Simulation summary

[HSE06, without spin-orbit coupling] MgBeS2 (space group I-42d), wavelength: 248, thickness: 2000, diameter: 50, bias: 3, gap: HSE06, bands: semilocal: computed band gap in the photodiode = 4.18 eV